Relaxed structures from a DFT study of the reaction BH3 → BH2* + H* (dissociative adsorption) on bare Al(111)

They can include metastable forms and reference structures, such as a clean host or a free molecule. Learned potentials proposed many of the starting structures, and made any amorphous part.

A slab (Al64BH3), relaxed in r2SCAN+rVV10 with the first 32 atoms held:
68
Lattice="11.281 0 0 -5.6405 9.7696 0 0 0 22.5" pbc="T T F"
Al 0 1.628 6
Al 2.82 1.628 6
Al 5.641 1.628 6
Al 8.461 1.628 6
Al -1.41 4.071 6
Al 1.41 4.071 6
Al 4.23 4.071 6
Al 7.051 4.071 6
Al -2.82 6.513 6
Al 0 6.513 6
Al 2.82 6.513 6
Al 5.641 6.513 6
Al -4.23 8.956 6
Al -1.41 8.956 6
Al 1.41 8.956 6
Al 4.23 8.956 6
Al 1.41 0.814 8.303
Al 4.23 0.814 8.303
Al 7.051 0.814 8.303
Al 9.871 0.814 8.303
Al 0 3.257 8.303
Al 2.82 3.257 8.303
Al 5.64 3.257 8.303
Al 8.461 3.257 8.303
Al -1.41 5.699 8.303
Al 1.41 5.699 8.303
Al 4.23 5.699 8.303
Al 7.051 5.699 8.303
Al -2.82 8.141 8.303
Al 0 8.141 8.303
Al 2.82 8.141 8.303
Al 5.641 8.141 8.303
Al 0.009 0.005 10.607
Al 2.811 0.005 10.607
Al 5.645 0.006 10.577
Al 8.456 0.006 10.577
Al 1.41 2.432 10.607
Al 4.235 2.445 10.568
Al 7.051 2.446 10.594
Al 9.866 2.445 10.568
Al -0.007 4.886 10.577
Al 2.828 4.886 10.577
Al 5.644 4.883 10.594
Al 8.457 4.883 10.594
Al -1.413 7.32 10.577
Al 1.41 7.327 10.585
Al 4.233 7.32 10.577
Al 7.051 7.322 10.568
Al 1.41 4.098 12.847
Al -1.387 8.942 12.847
Al 4.207 8.942 12.847
Al -0.023 1.642 12.93
Al 2.844 1.642 12.929
Al 5.643 1.627 12.904
Al 8.458 1.627 12.904
Al -1.41 4.074 12.904
Al 4.23 4.073 12.903
Al 7.051 4.071 12.911
Al -2.818 6.511 12.904
Al 0.002 6.514 12.904
Al 2.819 6.514 12.904
Al 5.638 6.511 12.904
Al -4.23 8.928 12.929
Al 1.41 8.954 12.904
B 1.41 0.814 14.491
H 0.415 1.388 14.922
H 2.404 1.387 14.925
H -4.231 9.436 14.925

A slab (Al64BH3), relaxed in r2SCAN+rVV10 with the first 32 atoms held:
68
Lattice="11.281 0 0 -5.6405 9.7696 0 0 0 22.5" pbc="T T F"
Al 0 1.628 6
Al 2.82 1.628 6
Al 5.641 1.628 6
Al 8.461 1.628 6
Al -1.41 4.071 6
Al 1.41 4.071 6
Al 4.23 4.071 6
Al 7.051 4.071 6
Al -2.82 6.513 6
Al 0 6.513 6
Al 2.82 6.513 6
Al 5.641 6.513 6
Al -4.23 8.956 6
Al -1.41 8.956 6
Al 1.41 8.956 6
Al 4.23 8.956 6
Al 1.41 0.814 8.303
Al 4.23 0.814 8.303
Al 7.051 0.814 8.303
Al 9.871 0.814 8.303
Al 0 3.257 8.303
Al 2.82 3.257 8.303
Al 5.64 3.257 8.303
Al 8.461 3.257 8.303
Al -1.41 5.699 8.303
Al 1.41 5.699 8.303
Al 4.23 5.699 8.303
Al 7.051 5.699 8.303
Al -2.82 8.141 8.303
Al 0 8.141 8.303
Al 2.82 8.141 8.303
Al 5.641 8.141 8.303
Al 2.825 0.005 10.573
Al 5.64 0 10.597
Al 8.461 0 10.597
Al 11.277 0.005 10.574
Al 1.41 2.443 10.593
Al 4.228 2.436 10.573
Al 7.051 2.444 10.59
Al 9.873 2.436 10.573
Al 0.006 4.886 10.573
Al 2.814 4.886 10.573
Al 5.647 4.889 10.58
Al 8.454 4.889 10.579
Al -1.411 7.327 10.59
Al 1.41 7.327 10.597
Al 4.232 7.327 10.59
Al 7.051 7.32 10.58
Al -1.427 4.08 12.838
Al 4.248 4.081 12.838
Al -4.23 8.935 12.839
Al 2.818 1.629 12.949
Al 5.637 1.63 12.913
Al 8.464 1.63 12.913
Al 7.051 4.07 12.897
Al -2.819 6.513 12.897
Al 0 6.509 12.913
Al 2.82 6.509 12.913
Al 5.639 6.514 12.897
Al -1.413 8.957 12.913
Al 1.41 8.955 12.915
Al 4.233 8.957 12.913
Al 0.002 1.629 12.951
Al 1.41 4.068 12.95
B 1.41 2.442 14.57
H 0.409 1.865 14.984
H 2.409 1.865 14.99
H 1.408 3.598 14.985

A slab (Al64BH3), relaxed in r2SCAN+rVV10 with the first 32 atoms held:
68
Lattice="11.281 0 0 -5.6405 9.7696 0 0 0 22.5" pbc="T T F"
Al 0 1.628 6
Al 2.82 1.628 6
Al 5.64 1.628 6
Al 8.461 1.628 6
Al -1.41 4.071 6
Al 1.41 4.071 6
Al 4.23 4.071 6
Al 7.051 4.071 6
Al -2.82 6.513 6
Al 0 6.513 6
Al 2.82 6.513 6
Al 5.64 6.513 6
Al -4.23 8.956 6
Al -1.41 8.956 6
Al 1.41 8.956 6
Al 4.23 8.956 6
Al 1.41 0.814 8.303
Al 4.23 0.814 8.303
Al 7.051 0.814 8.303
Al 9.871 0.814 8.303
Al 0 3.257 8.303
Al 2.82 3.257 8.303
Al 5.64 3.257 8.303
Al 8.461 3.257 8.303
Al -1.41 5.699 8.303
Al 1.41 5.699 8.303
Al 4.23 5.699 8.303
Al 7.051 5.699 8.303
Al -2.82 8.141 8.303
Al 0 8.141 8.303
Al 2.82 8.141 8.303
Al 5.64 8.141 8.303
Al 8.461 0.001 10.586
Al 1.419 2.446 10.607
Al 4.222 2.446 10.606
Al 7.055 2.448 10.578
Al 9.865 2.448 10.579
Al -2.821 4.889 10.595
Al -0.006 4.887 10.569
Al 2.82 4.875 10.606
Al 5.646 4.887 10.569
Al -4.226 7.326 10.595
Al -1.414 7.325 10.596
Al 1.402 7.328 10.579
Al 4.238 7.329 10.578
Al -5.638 9.764 10.578
Al -2.82 9.764 10.568
Al -0.003 9.763 10.578
Al -0.027 1.614 12.848
Al 5.666 1.613 12.847
Al 2.818 6.542 12.848
Al 2.82 1.601 12.925
Al 8.458 1.628 12.907
Al -1.416 4.07 12.907
Al 1.385 4.084 12.922
Al 4.252 4.084 12.924
Al 7.051 4.072 12.901
Al -2.822 6.516 12.908
Al -0.003 6.517 12.905
Al 5.638 6.516 12.898
Al -4.234 8.954 12.904
Al -1.407 8.956 12.9
Al 1.412 8.956 12.904
Al 4.229 8.957 12.899
B 2.819 3.259 14.483
H 2.819 2.11 14.913
H 1.827 3.83 14.92
H 3.812 3.832 14.918

A slab (Al64BH3), relaxed in r2SCAN+rVV10 with the first 32 atoms held:
68
Lattice="11.281 0 0 -5.6405 9.7696 0 0 0 22.5" pbc="T T F"
Al 0 1.628 6
Al 2.82 1.628 6
Al 5.641 1.628 6
Al 8.461 1.628 6
Al -1.41 4.071 6
Al 1.41 4.071 6
Al 4.23 4.071 6
Al 7.051 4.071 6
Al -2.82 6.513 6
Al 0 6.513 6
Al 2.82 6.513 6
Al 5.641 6.513 6
Al -4.23 8.956 6
Al -1.41 8.956 6
Al 1.41 8.956 6
Al 4.23 8.956 6
Al 1.41 0.814 8.303
Al 4.23 0.814 8.303
Al 7.051 0.814 8.303
Al 9.871 0.814 8.303
Al 0 3.257 8.303
Al 2.82 3.257 8.303
Al 5.64 3.257 8.303
Al 8.461 3.257 8.303
Al -1.41 5.699 8.303
Al 1.41 5.699 8.303
Al 4.23 5.699 8.303
Al 7.051 5.699 8.303
Al -2.82 8.141 8.303
Al 0 8.141 8.303
Al 2.82 8.141 8.303
Al 5.641 8.141 8.303
Al 0 0.008 10.567
Al 2.825 0.043 10.631
Al 5.635 0.001 10.559
Al 8.46 0.007 10.583
Al -1.412 2.443 10.587
Al 1.433 2.442 10.589
Al 4.207 2.441 10.594
Al 7.053 2.441 10.585
Al -2.817 4.881 10.588
Al -0.004 4.878 10.558
Al 2.825 4.896 10.558
Al 5.649 4.877 10.56
Al -4.217 7.326 10.611
Al -1.423 7.33 10.619
Al 1.414 7.335 10.562
Al 4.227 7.338 10.56
Al 0.033 6.493 12.834
Al 5.612 6.498 12.83
Al -0.008 1.633 12.867
Al 5.635 1.611 12.863
Al 8.454 1.61 12.9
Al -1.397 4.041 12.891
Al 7.041 4.04 12.893
Al 1.416 4.099 12.85
Al 4.231 4.099 12.852
Al 2.823 6.522 12.872
Al 1.402 8.944 12.885
Al -4.267 9.001 12.906
Al -1.407 8.961 12.931
Al 4.215 8.952 12.889
Al -2.806 6.406 12.989
Al 2.817 1.694 13.188
B -2.84 8.107 14.311
H 2.84 1.683 14.804
H -1.785 8.565 14.77
H -3.654 8.095 15.196

A slab (Al64BH3), relaxed in r2SCAN+rVV10 with the first 32 atoms held:
68
Lattice="11.281 0 0 -5.6405 9.7696 0 0 0 22.5" pbc="T T F"
Al 0 1.628 6
Al 2.82 1.628 6
Al 5.641 1.628 6
Al 8.461 1.628 6
Al -1.41 4.071 6
Al 1.41 4.071 6
Al 4.23 4.071 6
Al 7.051 4.071 6
Al -2.82 6.513 6
Al 0 6.513 6
Al 2.82 6.513 6
Al 5.641 6.513 6
Al -4.23 8.956 6
Al -1.41 8.956 6
Al 1.41 8.956 6
Al 4.23 8.956 6
Al 1.41 0.814 8.303
Al 4.23 0.814 8.303
Al 7.051 0.814 8.303
Al 9.871 0.814 8.303
Al 0 3.257 8.303
Al 2.82 3.257 8.303
Al 5.64 3.257 8.303
Al 8.461 3.257 8.303
Al -1.41 5.699 8.303
Al 1.41 5.699 8.303
Al 4.23 5.699 8.303
Al 7.051 5.699 8.303
Al -2.82 8.141 8.303
Al 0 8.141 8.303
Al 2.82 8.141 8.303
Al 5.641 8.141 8.303
Al 2.826 0.018 10.607
Al 8.48 -0.001 10.557
Al -1.406 2.449 10.578
Al 1.441 2.425 10.585
Al 4.219 2.428 10.609
Al 7.054 2.44 10.573
Al -2.813 4.88 10.588
Al -0.004 4.879 10.578
Al 2.827 4.886 10.576
Al 5.649 4.888 10.577
Al -1.407 7.326 10.573
Al 1.421 7.311 10.556
Al 4.244 7.32 10.568
Al 7.052 7.318 10.578
Al -5.638 9.764 10.576
Al 0.017 9.761 10.585
Al 1.461 8.926 12.827
Al -0.035 1.623 12.862
Al 5.628 1.609 12.931
Al 8.445 1.614 12.886
Al -1.437 4.085 12.894
Al 1.396 4.106 12.862
Al 4.189 4.069 12.877
Al 7.034 4.064 12.895
Al -2.824 6.528 12.896
Al 0.003 6.534 12.886
Al 2.835 6.519 12.867
Al 5.643 6.511 12.888
Al 4.233 8.94 12.868
Al -4.249 8.992 12.877
Al -1.4 8.973 12.925
Al 2.372 1.894 14.193
B 4.213 0.821 14.347
H 5.092 1.463 14.92
H -1.542 9.536 14.963
H 1.562 2.365 15.508

A slab (Al64BH3), relaxed in r2SCAN+rVV10 with the first 32 atoms held:
68
Lattice="11.281 0 0 -5.6405 9.7696 0 0 0 22.5" pbc="T T F"
Al 0 1.628 6
Al 2.82 1.628 6
Al 5.641 1.628 6
Al 8.461 1.628 6
Al -1.41 4.071 6
Al 1.41 4.071 6
Al 4.23 4.071 6
Al 7.051 4.071 6
Al -2.82 6.513 6
Al 0 6.513 6
Al 2.82 6.513 6
Al 5.641 6.513 6
Al -4.23 8.956 6
Al -1.41 8.956 6
Al 1.41 8.956 6
Al 4.23 8.956 6
Al 1.41 0.814 8.303
Al 4.23 0.814 8.303
Al 7.051 0.814 8.303
Al 9.871 0.814 8.303
Al 0 3.257 8.303
Al 2.82 3.257 8.303
Al 5.64 3.257 8.303
Al 8.461 3.257 8.303
Al -1.41 5.699 8.303
Al 1.41 5.699 8.303
Al 4.23 5.699 8.303
Al 7.051 5.699 8.303
Al -2.82 8.141 8.303
Al 0 8.141 8.303
Al 2.82 8.141 8.303
Al 5.641 8.141 8.303
Al -0.001 0.005 10.564
Al 2.825 0.034 10.624
Al 5.639 0.001 10.571
Al 1.439 2.417 10.621
Al 4.212 2.432 10.595
Al 7.037 2.448 10.57
Al 9.871 2.439 10.566
Al -0.007 4.871 10.588
Al 2.822 4.881 10.571
Al 5.64 4.879 10.573
Al 8.452 4.88 10.588
Al -4.227 7.332 10.575
Al -1.414 7.32 10.582
Al 1.411 7.326 10.582
Al 4.231 7.336 10.587
Al 2.824 9.768 10.59
Al 8.406 1.655 12.837
Al 5.639 6.472 12.841
Al -0.016 1.635 12.892
Al 5.663 1.628 12.866
Al -1.42 4.056 12.899
Al 1.401 4.063 12.873
Al 4.234 4.097 12.86
Al 7.054 4.08 12.891
Al -2.812 6.495 12.904
Al -0.005 6.498 12.89
Al 2.804 6.502 12.903
Al -4.16 8.933 12.882
Al -1.382 8.947 12.875
Al 1.394 8.944 12.899
Al 4.15 8.929 12.951
Al 2.914 1.675 13.2
B -5.616 9.756 14.291
H -0.057 1.163 14.694
H 2.8 1.667 14.811
H 5.944 9.099 15.257

A slab (Al64BH3), relaxed in r2SCAN+rVV10 with the first 32 atoms held:
68
Lattice="11.281 0 0 -5.6405 9.7696 0 0 0 22.5" pbc="T T F"
Al 0 1.628 6
Al 2.82 1.628 6
Al 5.64 1.628 6
Al 8.461 1.628 6
Al -1.41 4.071 6
Al 1.41 4.071 6
Al 4.23 4.071 6
Al 7.051 4.071 6
Al -2.82 6.513 6
Al 0 6.513 6
Al 2.82 6.513 6
Al 5.64 6.513 6
Al -4.23 8.956 6
Al -1.41 8.956 6
Al 1.41 8.956 6
Al 4.23 8.956 6
Al 1.41 0.814 8.303
Al 4.23 0.814 8.303
Al 7.051 0.814 8.303
Al 9.871 0.814 8.303
Al 0 3.257 8.303
Al 2.82 3.257 8.303
Al 5.64 3.257 8.303
Al 8.461 3.257 8.303
Al -1.41 5.699 8.303
Al 1.41 5.699 8.303
Al 4.23 5.699 8.303
Al 7.051 5.699 8.303
Al -2.82 8.141 8.303
Al 0 8.141 8.303
Al 2.82 8.141 8.303
Al 5.64 8.141 8.303
Al 0.006 0.006 10.614
Al 2.826 0.021 10.614
Al 5.639 0.02 10.573
Al 8.44 0.012 10.566
Al -1.405 2.446 10.58
Al 1.425 2.431 10.623
Al 7.055 2.454 10.585
Al -0.003 4.885 10.564
Al 2.828 4.891 10.559
Al 5.646 4.893 10.574
Al 8.458 4.886 10.585
Al -4.229 7.339 10.562
Al -1.408 7.312 10.551
Al 1.404 7.324 10.575
Al 4.224 7.336 10.558
Al 4.24 2.431 10.664
Al 1.433 4.097 12.847
Al -1.38 8.838 12.788
Al 4.182 8.95 12.838
Al 8.447 1.634 12.898
Al -1.425 4.082 12.89
Al 7.04 4.088 12.908
Al 4.249 4.17 12.869
Al -2.836 6.505 12.884
Al 0.012 6.475 12.88
Al 2.804 6.535 12.879
Al 5.648 6.572 12.875
Al 1.393 8.957 12.88
Al -0.08 1.645 12.958
Al 5.701 1.653 12.958
Al -4.201 8.991 12.954
Al 2.979 1.671 13.093
H 4.484 1.486 14.172
B 1.396 0.861 14.347
H -4.237 9.459 14.771
H 1.358 1.575 15.31
